DFT results

| compound | symmetry | case | functional | remark | result | expt. |
|---|---|---|---|---|---|---|
| trigonal HfVBr6 | P-31m | - | HSE06+D3(BJ) | - | net magnetization 0.00 Bohr magnetons per atom | - |
| orthorhombic SnO2 | Pbca | (001)-plane biaxial strain: +1.5%, cell clamped out of plane | HSE06 | without LO-TO splitting | highest phonon wavenumber at q = 0 (without LO–TO splitting) 716 1/cm | unstrained SnO2 (rutile, P42/mnm): highest zone-centre phonon 776 cm⁻¹ (B2g Raman) |